Computed values

crystal & space group & case & method & lowest q = 0 optical phonon frequency ν$_{opt}$ (minus sign if imaginary) [cm⁻¹] \\
\hline
gadolinium oxytelluride & I4/mmm & - & r²SCAN & 65.78 \\
alpha-TiNBr & Pmmn & -4.5% uniaxial strain along [001], other dimensions held & MACE-MPA-0+D3(BJ) (machine-learned potential) & 84.32 \\
ordered Ga$_{0.5}$Al$_{0.5}$P$_{0.5}$As$_{0.5}$ & Pmm2 & -1.6% uniaxial strain along [010] & GGA-PBEsol & 93.11 \\
SnSi$_5$Ge$_6$ & C2 & -2% biaxial strain in the (010) plane & GFN1-xTB (tight binding) & 50.39 \\